compound & case & method & remark & result \\
\hline
unmodified gold (111) & ordered monolayer of the alkyne C6H10 (R-C≡CH → RCC* + ½ H2, R = butyl), packing density 3.92 molecules/nm², 2 per supercell & BEEF-vdW on rev-vdW-DF2 geometries & this kind of calculation missed its lab check; such changes were mostly too negative; without the herringbone reconstruction & ΔWF upon coating -1.90 eV \\
unmodified silver (111) & ordered monolayer of the alcohol C8H18O (R-OH → RO* + ½ H2, R = octyl), packing density 4.63 molecules/nm², 1 per supercell & r2SCAN+rVV10 on rev-vdW-DF2 geometries & this kind of calculation missed its lab check; such changes were mostly too negative & ΔWF upon coating -0.79 eV \\
α-quartz SiO2(10-10) with 7.6 vicinal silanols per nm² & ordered monolayer of the aminosilane C22H49NSi (O-H* + R-SiMe2(NMe2) → O-SiMe2R* + HNMe2, R = octadecyl), packing density 2.55 molecules/nm², 2 per supercell & r2SCAN+rVV10 on rev-vdW-DF2 geometries & this kind of calculation missed its lab check; such changes were mostly too negative & ΔΦ (vacuum level shift, no band bending) -1.18 eV \\
unmodified iridium (111) & ordered monolayer of the phosphonic acid C18H39O3P (R-PO(OH)2 → RPO3H* + ½ H2, R = octadecyl), packing density 5.24 molecules/nm², 1 per supercell & rev-vdW-DF2 & this kind of calculation missed its lab check; such changes were mostly too negative & ΔWF upon coating -2.73 eV \\
unmodified platinum (111) & ordered monolayer of the phosphonic acid C6H7O3P (R-PO(OH)2 → RPO3* + H2, R = phenyl), packing density 3.75 molecules/nm², 1 per supercell & rev-vdW-DF2 & this kind of calculation missed its lab check; such changes were mostly too negative & ΔWF upon coating -1.71 eV \\
bare TiN(100) surface & ordered monolayer of the thiol C7H8S (R-SH → RS* + ½ H2, R = benzyl), packing density 4.48 molecules/nm², 2 per supercell & optB88-vdW on rev-vdW-DF2 geometries & this kind of calculation missed its lab check; such changes were mostly too negative; noisy by about 0.05 eV & ΔWF upon coating 1.21 eV \\
bare CoSi2(111), ending in a Si-Co-Si trilayer & ordered monolayer of the carboxylic acid C19H38O2 (R-COOH → RCOO* + ½ H2, R = octadecyl), packing density 3.28 molecules/nm², 2 per supercell & rev-vdW-DF2 & this kind of calculation missed its lab check; such changes were mostly too negative & ΔWF upon coating -2.23 eV \\
bare monoclinic ZrO2(001) & ordered monolayer of the sulfonic acid C6H6O3S (R-SO3H → RSO3* + H*, R = phenyl, H* on a surface anion), 2.48 molecules per nm², 2 per cell & BEEF-vdW on rev-vdW-DF2 geometries & this kind of calculation missed its lab check; such changes were mostly too negative; the surface may rebuild to a lower form; includes a rearrangement of the surface & ΔΦ (vacuum level shift, no band bending) -0.89 eV \\
clean rutile GeO2(110) slab & ordered monolayer of the amine C6H7N (R-NH2 → RNH2*, R = phenyl), packing density 3.74 molecules/nm², 2 per supercell & BEEF-vdW on rev-vdW-DF2 geometries & this kind of calculation missed its lab check; sensitive to the slab's thickness; such changes were mostly too negative; not every molecule is bonded to the surface & ΔΦ (vacuum level shift, no band bending) -2.84 eV \\
Si(110), with one H on each top Si atom & ordered monolayer of the alkene C12H7F17 (Si-H* + R-CH=CH2 → Si-CH2CH2R*, R = 1H,1H,2H,2H-perfluorodecyl), 2.39 molecules per nm², 1 per cell & BEEF-vdW on rev-vdW-DF2 geometries & this kind of calculation missed its lab check; such changes were mostly too negative & ΔΦ (vacuum level shift, no band bending) -0.23 eV \\
bare Ti(0001) & ordered monolayer of the amine C4H11N (R-NH2 → RNH2*, R = butyl), 3.85 molecules per nm², 2 per cell & rev-vdW-DF2 & this kind of calculation missed its lab check; r2SCAN+rVV10's magnetism here may be an artefact; such changes were mostly too negative; without spin, though the layer may be magnetic & ΔWF upon coating -2.42 eV \\
unmodified ruthenium (0001) & ordered monolayer of C6H6O (R-OH → RO* + ½ H2, R = phenyl), packing density 3.17 molecules/nm², 1 per supercell & optB88-vdW on rev-vdW-DF2 geometries & this kind of calculation missed its lab check; such changes were mostly too negative; noisy by about 0.05 eV; a ring has leant over, and binds through its carbons & ΔWF upon coating -1.39 eV \\
bare θ-TaN(0001), ending in Ta & ordered monolayer of the amine C6H7N (R-NH2 → RNH2*, R = phenyl), 4.48 molecules per nm², 2 per cell & optB88-vdW on rev-vdW-DF2 geometries & this kind of calculation missed its lab check; such changes were mostly too negative; noisy by about 0.05 eV; a ring has leant over, and binds through its carbons & ΔWF upon coating -2.30 eV \\
unmodified copper (100) & ordered monolayer of the phosphonic acid C6H2F5O3P (R-PO(OH)2 → RPO3H* + ½ H2, R = pentafluorophenyl), packing density 3.16 molecules/nm², 2 per supercell & optB88-vdW on rev-vdW-DF2 geometries & this kind of calculation missed its lab check; such changes were mostly too negative; noisy by about 0.05 eV & ΔWF upon coating -0.03 eV \\
bare anatase TiO2(101) & ordered monolayer of the sulfonic acid C10H5F17O3S (R-SO3H → RSO3* + H*, R = 1H,1H,2H,2H-perfluorodecyl, H* on a surface anion), 3.45 molecules per nm², 2 per cell & BEEF-vdW on rev-vdW-DF2 geometries & this kind of calculation missed its lab check; such changes were mostly too negative & ΔΦ (vacuum level shift, no band bending) 0.64 eV \\
bare Rh(111) & ordered monolayer of the thiol C11H25NS (R-SH → RS* + ½ H2, R = 11-aminoundecyl), 4.6 molecules per nm², 2 per cell & optB88-vdW on rev-vdW-DF2 geometries & this kind of calculation missed its lab check; such changes were mostly too negative; noisy by about 0.05 eV & ΔWF upon coating -2.42 eV \\
bare AlN(10-10) surface & ordered monolayer of the thiol C11H25NS (R-SH → RS* + H*, R = 11-aminoundecyl, H* on a surface anion), packing density 3.24 molecules/nm², 1 per supercell & BEEF-vdW on rev-vdW-DF2 geometries & this kind of calculation missed its lab check; such changes were mostly too negative & ΔΦ (vacuum level shift, no band bending) -1.70 eV \\
bare RuAl(110) surface & ordered monolayer of the carboxylic acid C8H8O2 (R-COOH → RCOO* + ½ H2, R = benzyl), packing density 3.19 molecules/nm², 2 per supercell & BEEF-vdW on rev-vdW-DF2 geometries & this kind of calculation missed its lab check; r2SCAN+rVV10's magnetism here may be an artefact; such changes were mostly too negative; a ring has leant over, and binds through its carbons & ΔWF upon coating -1.13 eV \\
clean rutile SnO2(110) slab & ordered monolayer of the sulfonic acid C4H10O3S (R-SO3H → RSO3* + H*, R = butyl, H* on a surface anion), packing density 2.33 molecules/nm², 1 per supercell & r2SCAN+rVV10 on rev-vdW-DF2 geometries & this kind of calculation missed its lab check; sensitive to the slab's thickness; such changes were mostly too negative & ΔΦ (vacuum level shift, no band bending) -2.01 eV \\
unmodified nickel (111) & ordered monolayer of the carboxylic acid C9H18O2 (R-COOH → RCOO* + ½ H2, R = octyl), packing density 3.85 molecules/nm², 1 per supercell & BEEF-vdW on rev-vdW-DF2 geometries & this kind of calculation missed its lab check; such changes were mostly too negative & ΔWF upon coating -1.19 eV \\
bare (0001) surface of α-Al2O3 & ordered monolayer of the carboxylic acid C8H8O2 (R-COOH → RCOO* + H*, R = benzyl, H* on a surface anion), packing density 3.41 molecules/nm², 2 per supercell & optB88-vdW on rev-vdW-DF2 geometries & this kind of calculation missed its lab check; such changes were mostly too negative & ΔΦ (vacuum level shift, no band bending) -1.21 eV \\
bare tetragonal SrTiO3(001), TiO2-ended & ordered monolayer of the sulfonic acid C18H38O3S (R-SO3H → RSO3* + H*, R = octadecyl, H* on a surface anion), packing density 4.95 molecules/nm², 3 per supercell & rev-vdW-DF2 & this kind of calculation missed its lab check; such changes were mostly too negative & ΔΦ (vacuum level shift, no band bending) -0.42 eV \\
bare Nb(110) & ordered monolayer of the phosphonic acid C8H19O3P (R-PO(OH)2 → RPO3H* + ½ H2, R = octyl), 3.72 molecules per nm², 2 per cell & optB88-vdW on rev-vdW-DF2 geometries & this kind of calculation missed its lab check; such changes were mostly too negative; noisy by about 0.05 eV & ΔWF upon coating -1.98 eV \\
bare (001) surface of the monoclinic polymorph of HfO2 & ordered monolayer of the carboxylic acid C8H8O2 (R-COOH → RCOO* + H*, R = benzyl, H* on a surface anion), packing density 2.53 molecules/nm², 2 per supercell & rev-vdW-DF2 & this kind of calculation missed its lab check; such changes were mostly too negative; the surface may rebuild to a lower form; includes a rearrangement of the surface & ΔΦ (vacuum level shift, no band bending) -1.52 eV \\